DFT results

Crystal; Theory; Remark; Result
Cd(0001)–single-layer SnS2 interface; r2SCAN+rVV10; -; "unrelaxed interfacial cleavage energy 0.575 J m-2; interlayer distance 2.98 Å; WF of the contact 3.91 eV; change in vacuum level upon adsorption of the 2D material 1.15 eV"
Ba3Ir on amorphous HfO2; r2SCAN; a learned potential made the glass; workfunction of the detached gate metal 2.31 eV